DFT-r2SCAN gives Na2AgSb [No. 63] a lowest optical-branch frequency at the BZ center (negative for an imaginary mode) of 49.93 cm⁻¹, a κ_l,avg (300 K) of 1.293 W m-1 K-1 and a mean phonon thermal conductivity κ_ph at room temperature, excluding phonon-isotope scattering of 1.295 W m-1 K-1.
HSEsol predicts that CdAlSiN3 [No. 4] (biaxially strained by +3% in the (100) plane, cell otherwise fixed) has a lowest optical-branch frequency at the BZ center (negative for an imaginary mode) of 109.3 cm⁻¹.
r2SCAN+D3(BJ) gives Bi2Cl2I3Br [No. 1] a lowest optical-branch frequency at the BZ center (negative for an imaginary mode) of 31.98 cm⁻¹.
DFT-PBEsol gives SrBaO4 [C2] (on the lattice of SrCaO4) (remark: doubtful: this method may have relaxed the cell to another structure than the given one) a lowest optical-branch frequency at the BZ center (negative for an imaginary mode) of 80.23 cm⁻¹ and an average high-frequency dielectric constant of 3.867.
DFT-PBEsol gives Ga5PAs3Sb [Imm2] a lowest optical-branch frequency at the BZ center (negative for an imaginary mode) of 48.94 cm⁻¹.
DFT-r2SCAN gives MgHgS2 [No. 166] a lowest optical-branch frequency at the BZ center (negative for an imaginary mode) of 82.19 cm⁻¹.
DFT-r2SCAN gives D022 VNi3 [I4/mmm] (+0.75% biaxial strain in the (001) plane) a lowest optical-branch frequency at the BZ center (negative for an imaginary mode) of 211.2 cm⁻¹.
rVV10 predicts that Cu2SiO3 [No. 36] has a lowest optical-branch frequency at the BZ center (negative for an imaginary mode) of 25.49 cm⁻¹.
DFT-PBEsol gives ScInCO [No. 166] a lowest optical-branch frequency at the BZ center (negative for an imaginary mode) of 67.43 cm⁻¹.
DFT-PBEsol gives KMg4Sb3 [P4/mmm] a lowest optical-branch frequency at the BZ center (negative for an imaginary mode) of 47.87 cm⁻¹.
DFT-PBEsol predicts that Zr2SnN [P63/mmc] has a lowest optical-branch frequency at the BZ center (negative for an imaginary mode) of 67.83 cm⁻¹, a basal-plane resistivity due to electron-phonon scattering at room temperature of 12.51 μΩ cm, a phonon contribution to the c-axis resistivity at room temperature of 39.00 μΩ cm, a dimensionless electron–phonon coupling λ_el-ph of 0.406 and a mean free path of electrons at room temperature of 8.009 nm.
DFT-PBEsol gives Hf4TaW3Si4 [No. 121] ((001) biaxial strain, ε = -2.25%) a lowest optical-branch frequency at the BZ center (negative for an imaginary mode) of -37.33 cm⁻¹.